{"formula": "CdS₃TeZn₃", "sg": "Cm", "case": "(010) face, film 4.0 angstroms in thickness", "xc": "DFT-HSE06", "average nearest-neighbor distance [Å]": 2.327, "film thickness measured between the outermost atomic centers [Å]": 3.484, "minimum distance between any two atoms [Å]": 2.261}
{"formula": "Y2Pt5Si2", "sg": "P4/mmm", "case": "Ti substituting for Y (12-fold site), 1 in 8", "xc": "PET-MAD-S 1.6 (machine-learned potential)", "substitution energy E_sub [eV]": 1.44}